Compound, Space group, Case, Theory, Remark, Quadrupole coupling eQVzz/h of ²⁷Al [MHz], Net spin on the atom (in its Voronoi cell) [electrons]
AlN, -, "substitutional Cd on the Al site, charge 0, spin 1/2, about C3v symmetry, nucleus: Al with 4 N at 1.89 to 1.92 Å, 7.14 Å from the atom with the most spin", DD-PBE0 on HSE06 geometries, -, 2.27, 0.002
alpha-Al2O3, R-3c, "Ga–Y defect pair (Ga_Al–Y_Al), charge -1, spin 1/2, about C1 symmetry, nucleus: Al with 6 O at 1.70 to 2.05 Å, 3.82 Å from the atom with the most spin", r²SCAN on HSE06 geometries, this charge is never the stable one, -13.3, 0.005